Computed values

non-crystalline InGaZnO4 carrying 6.9 OH per nm² of surface, surface Zn atom (bonded to 4 O; 2.5 Å below the adsorbate-free surface's top heavy atom) beside reacted ClF3 (split into ClF2O (with O from the slab, on In) and F (on In)), at a coverage of 0.86/nm² | HSE06 ΔSCF on r2SCAN+rVV10 geometries (remark: its lab check passed, but had no case like this; one small patch, and a learned potential made the glass; the surface is metastable, as it has a lower form; its calibration, in a metal, may not carry over; other products may be lower) | Zn 2p3/2 binding energy (referenced to the vacuum level of the adsorbate-free surface, calibrated to one measured line): 1026.33 eV